Calculated properties

| compound | symmetry | theory | crystal density [g/cm^3] | average nearest-neighbor distance [angstrom] | cell parameter a [angstrom] | cell parameter along the c axis [angstrom] | average Ti-site bond length (first coordination sphere) [angstrom] |
|---|---|---|---|---|---|---|---|
| MoTiCN | P-6 | r2SCAN meta-GGA | 6.510 | 2.042 | 5.148 | 5.662 | 2.123 |